Calculated properties

gaseous PdCl2, name: palladium dichloride
functional: ωB97M-V//ωB97X-D3(BJ)
ground-state spin multiplicity: 3

gaseous RhF4
functional: ωB97M-V//PBE0-D3(BJ)
ground-state spin multiplicity: 4

gaseous ReO2H⁻, anion of: hydridodioxorhenium
functional: ωB97M-V//ωB97X-D3(BJ)
ground-state spin multiplicity: 2

gaseous WF2Cl, name: chlorodifluorotungsten
functional: ωB97M-V//ωB97X-D3(BJ)
ground-state spin multiplicity: 4

gaseous Si(OSiH3)⁻, anion of: (siloxo)silicon
functional: ωB97M-V//ωB97X-D3(BJ)
ground-state spin multiplicity: 3

gaseous Ti(OEt)2⁻, anion of: diethoxotitanium
functional: ωB97M-V//ωB97X-D3(BJ)
ground-state spin multiplicity: 2

gaseous ZrEt⁺, rearranged, cation of: ethylzirconium
functional: ωB97M-V//ωB97X-D3(BJ)
ground-state spin multiplicity: 3

gaseous SnMeF, name: fluoro(methyl)tin
functional: ωB97M-V//ωB97X-D3(BJ)
ground-state spin multiplicity: 1